Calculated properties

Compound, Symmetry, Method, Remark, Result
MnCoGe, I4mm, DFT-PBEsol, doubtful, "modulus of elasticity (Hill average) 156.7 GPa; c11 205.2 GPa; E_MCA (positive: easy axis, negative: easy plane) 0.132 meV/atom; uniaxial magnetocrystalline anisotropy constant Ku (positive for easy axis) 1.821 MJ/m³; Poisson's ratio (Voigt–Reuss–Hill average) 0.340; aggregate compressional wave velocity VP 5.218 km s⁻¹"
Fe2CoB2, No. 127, DFT-PBEsol, -, modulus of elasticity (Hill average) 331.7 GPa; c11 399.3 GPa; c12 195.2 GPa; c13 228.0 GPa; c33 331.2 GPa; c44 210.8 GPa